Calculated properties

| compound | space group | theory | remark | highest zone-center phonon frequency [cm⁻¹] |
|---|---|---|---|---|
| ordered FeGe₀.₅Si₀.₅ | P2₁ | MACE-MPA-0 (machine-learned potential) | without LO-TO splitting | 347 |